| Formula | Space group | Case | Theory | Remark | Result |
|---|---|---|---|---|---|
| alpha-quartz SiO2 | - | C–Cu complex (C_O–Cu_i), total spin moment of 1 μB in the +2 charge state and 2 μB in the +1 charge state | hybrid DFT (HSE06) | may be a broken-symmetry spin state; the spin is unsure | offset ΔQ of the potential energy curve minima for charge states +2 and +1 6.83 amu^½ Å; maximum displacement of any atom between the q = +2 and q = +1 geometries 0.75 Å |
| rutile (TiO2) | - | Zn atom occupying a Ti lattice site (ZnTi), spin state with total moment 0 μB for defect charge 0 and 1 μB for defect charge -1, metastable form of the defect at charge -1 | HISS | one charge is never the lowest (negative U); depends on the cell's size | offset ΔQ of the potential energy curve minima for charge states 0 and -1 1.27 amu^½ Å; maximum displacement of any atom between the q = 0 and q = -1 geometries 0.12 Å |
| wurtzite GaN | - | Al–P complex (AlGa–PN), total spin moment of 1 μB in the +1 charge state and 0 μB in the 0 charge state | DD-r²SCAN | the pair isn't bound at some charges | offset ΔQ of the potential energy curve minima for charge states +1 and 0 1.28 amu^½ Å; maximum displacement of any atom between the q = +1 and q = 0 geometries 0.08 Å |
| alpha-Al2O3 | R-3c, #167 | N–vacancy complex (NO–VO), total spin moment of 0 μB in the +1 charge state and 1 μB in the 0 charge state | DFT (r2SCAN) | - | offset ΔQ of the potential energy curve minima for charge states +1 and 0 1.86 amu^½ Å; maximum displacement of any atom between the q = +1 and q = 0 geometries 0.20 Å |